[PBEsol on rescaled r²SCAN geometries] orthorhombic TiSi2 [No. 70], freestanding 1.24 nm (010) film, shortest axis: a, longest axis: c, atomic layers: 18, termination: Si on both faces (cut 0.72 Å above the next Ti layer), top-face adsorbate: ordered Cl, coverage: 4.9 atoms/nm²: density of states at the Fermi energy per conductor atom = 0.413 states/(eV atom)
[r²SCAN on PBEsol geometries] cubic AlCo [No. 221], randomly distributed C interstitials, concentration of 11.8 per 100 lattice sites, magnetic moments initialized parallel (remark: a cell changed shape, which a film might not allow; not fully relaxed; this functional tends to overestimate metals' moments): N(E_F) = 0.30 states/(eV atom)
[r²SCAN on PBEsol geometries] cubic W [No. 229], Ru randomly substituted for W, defect-to-lattice-site ratio 6.0:100: N(E_F) = 0.58 states/(eV atom)
[r2SCAN meta-GGA] hexagonal VSi2 [No. 180], freestanding 1.13 nm (10-10) film, 17-layer slab, Si-terminated on both sides, outermost Si–Si interlayer spacing 0.64 Å before relaxation (remark: magnetic here, unlike the bulk, perhaps spuriously; functionals differ widely on its moments): N(E_F) = 0.375 states/(eV atom)
[PBEsol on rescaled r²SCAN geometries] TaN [Fm-3m], free-standing 0.59 nm diameter [110] nanowire, 8 atoms per repeat, as Ta4N4: N(E_F) = 0.189 states/(eV atom)
[r2SCAN meta-GGA] tetragonal HfAl3 [No. 139], freestanding 0.62-nm-diameter nanowire oriented along the [100] direction, D0₂₂ structure, 7 atoms per repeat, Al5Hf2 (remark: magnetic here, unlike the bulk, perhaps spuriously; another spin state competes): N(E_F) = 0.290 states/(eV atom)
[DFT (PBEsol)] cubic ScAl3 [No. 221], Re randomly substituted for Al, defect-to-lattice-site ratio 12.0:100, corresponding to 16% of the aluminum positions: N(E_F) = 0.45 states/(eV atom)
[r²SCAN on PBEsol geometries] cubic Cu [No. 225], F randomly substituted for Cu, defect-to-lattice-site ratio 5.8:100 (remark: many defects may have changed form on relaxing): N(E_F) = 0.27 states/(eV atom)
[r2SCAN meta-GGA] cubic HfN [No. 225], freestanding 0.6-nm-diameter nanowire oriented along the [110] direction, 8 atoms per unit cell, composition Hf4N4 (remark: magnetic here, unlike the bulk, perhaps spuriously; another spin state competes): N(E_F) = 0.112 states/(eV atom)
[PBEsol on rescaled r²SCAN geometries] hexagonal Ru [No. 194], freestanding 2.99 nm (0001) film, 14-atomic-layer slab, ordered H adsorption on the top side at a coverage of 7.9 × 10¹⁴ atoms/cm²: density of states at the Fermi energy per conductor atom = 0.920 states/(eV atom)
[RPBE on rescaled r²SCAN geometries] tetragonal Al3Ru2 [No. 139], freestanding 1.86 nm (101) film, 31-layer slab, Al-terminated on both sides, outermost Al–Al interlayer spacing 0.58 Å before relaxation: N(E_F) = 0.371 states/(eV atom)
[RPBE on rescaled r²SCAN geometries] orthorhombic ZrSi2 [No. 63], freestanding 0.93-nm-diameter nanowire oriented along the [001] direction, 15 atoms per unit cell, composition Zr5Si10 (remark: partly reconstructed from the ideal cut): N(E_F) = 0.233 states/(eV atom)
[r2SCAN meta-GGA] hexagonal TaSi2 [No. 180], freestanding 1.09 nm (0001) film, 5-layer slab: N(E_F) = 0.738 states/(eV atom)
[PBEsol on rescaled r²SCAN geometries] hexagonal MoP [No. 187], freestanding 0.65 nm (11-20) film, 4-atomic-layer slab, ordered F adsorption on the top side at a coverage of 5.6 × 10¹⁴ atoms/cm²: density of states at the Fermi energy per conductor atom = 0.698 states/(eV atom)
[PBEsol on rescaled r²SCAN geometries] Cu2Al3 [P-3m1], free-standing 0.2 nm thick (11-20) film, 1 atomic layer: N(E_F) = 0.576 states/(eV atom)
[LDA on PBEsol geometries] amorphous W60Si15C25, melt-quenched (remark: a learned potential made the glass): electronic density of states at the Fermi energy = 0.48 states/(eV atom)
[PBEsol on rescaled r²SCAN geometries] cubic CoSi2 [No. 225], freestanding 1.13 nm (110) film, 6-atomic-layer slab, ordered Cl adsorption on the top side at a coverage of 5 × 10¹⁴ atoms/cm²: density of states at the Fermi energy per conductor atom = 0.357 states/(eV atom)
[r2SCAN meta-GGA] tetragonal TiAl3 [No. 139], freestanding 1.13 nm (101) film, D0_22, 13-layer slab, both surfaces Al-terminated, cleavage plane 0.87 Å above the next Al plane: N(E_F) = 0.367 states/(eV atom)
[r2SCAN meta-GGA] cubic Al2Au [No. 225], freestanding 0.69 nm (111) film, atomic layers: 6, termination: Al on Au (both surfaces), as-cut outer layer spacing: 0.87 Å: N(E_F) = 0.635 states/(eV atom)
[LDA on PBEsol geometries] Co50W50 in the amorphous state, quenched from the melt, started from a ferromagnetic spin configuration (remark: a learned potential made the glass): electronic density of states at the Fermi energy = 1.1 states/(eV atom)
[LDA on PBEsol geometries] amorphous Ru54Si36O10, melt-quenched (remark: its elements have begun to separate, so it may depend on the cell's size; a learned potential made the glass): electronic density of states at the Fermi energy = 0.60 states/(eV atom)